Calculations on ScAuAl (P-62m, no. 189) with r²SCAN yield an elastic constant (C11) of 182 GPa, an elastic constant (C12) of 61.1 GPa, an elastic constant (C13) of 114 GPa, an elastic constant (C33) of 115 GPa and an elastic constant (C44) of 80.0 GPa. With r²SCAN, we obtain for MgCu5Ga7 (Imm2) an elastic constant (C11) of 154 GPa, an elastic constant (C12) of 70.2 GPa, an elastic constant (C13) of 74.6 GPa, an elastic constant (C22) of 152 GPa, an elastic constant (C23) of 78.9 GPa and an elastic constant (C33) of 153 GPa.